r²SCAN+rVV10 predicts that LaCuOSe(102) (P4/nmm) deposited on PrOCl(001) (P4/nmm) has an ideal work of separation of 0.678 J m⁻², a minimum interfacial distance of 2.85 Å and an interfacial dipole of -0.686 eV.
r²SCAN+rVV10 gives MoO2(100) (P42/mnm) deposited on Cr3C2(001) (Pnma) an ideal work of separation of 3.09 J m⁻², a minimum interfacial distance of 1.77 Å and a ΔΦ (film relative to the substrate) of 1.48 eV.
r²SCAN+rVV10 predicts that PbO(100) (Pbcm) deposited on Si(110) (Fd-3m) has an ideal work of separation of 0.337 J m⁻², a minimum interfacial distance of 3.11 Å and an interfacial dipole of -1.00 eV.
r²SCAN+rVV10 predicts that ZnS(100) (F-43m) deposited on LaAlO3(100) (Pm-3m), coincidence cell 3 has an ideal work of separation of 1.28 J m⁻², a minimum interfacial distance of 1.90 Å and an interfacial dipole of 1.32 eV.
r²SCAN+rVV10 gives La(100) (Fm-3m) deposited on NiSb2(010) (Pnnm), coincidence cell 3 an ideal work of separation of 2.40 J m⁻², a minimum interfacial distance of 2.85 Å and a ΔΦ (film relative to the substrate) of -1.78 eV.
r²SCAN+rVV10 predicts that BiO2(100) (C2/c) deposited on WSe2(0001) (P63/mmc) has an ideal work of separation of 0.261 J m⁻², a minimum interfacial distance of 3.42 Å and an interfacial dipole of 0.0400 eV.
r²SCAN+rVV10 gives P63mc CdSe(10-10) on P21/m V2O5(001) an ideal work of separation of 0.251 J m⁻², a minimum interfacial distance of 2.36 Å and an interfacial dipole of -1.34 eV.
r²SCAN+rVV10 predicts that In(101) (I4/mmm) deposited on Cr(110) (Im-3m), coincidence cell 4 has an ideal work of separation of 2.57 J m⁻², a minimum interfacial distance of 2.77 Å and a ΔΦ (film relative to the substrate) of -0.858 eV.